Computed values

We ran r²SCAN on an As–As bonded As dangling bond with two further Ga back-bonds, close to the Al2O3-on-As-terminated GaAs(001) interface (1.6 Å into the GaAs from interface 2, the lower As-terminated (001) face of GaAs against Al2O3, total charge 0, reaction: As-H + H′2 → As-H′ + HH′) (remark: one path at one site in one model; an end point may not be fully relaxed; more than one step, with one saddle converged; not checked against measurements) and found that its energy of the transition state relative to the neutral passivated site alone and H2 in the gas is 0.91 eV.